Computed values

monoclinic C8H7BrClNO in P21/c by r²SCAN+rVV10 → effective electron mass in the b direction 2.5 m0, electron effective mass me* at 12° to [101] 2.8 m0, effective mass mn* for electrons 24° away from the a axis 8.6 m0
orthorhombic Pr2NiO4 in Cmce by r²SCAN+U → electron effective mass along the c axis 0.57 m0, conduction-band effective mass along a 0.76 m0, effective electron mass in the b direction 2.7 m0
orthorhombic Cs1 O6 Sb1 W1 in Ima2 by r2SCAN → effective electron mass in the b direction 1.7 m0, conduction-band effective mass along a 2.2 m0, electron effective mass along the c axis 2.6 m0
rhombohedral Br8 Ca1 Pb3 in R-3m by r²SCAN+rVV10 → me* in the ab plane 0.33 m0, electron effective mass along the c axis 17 m0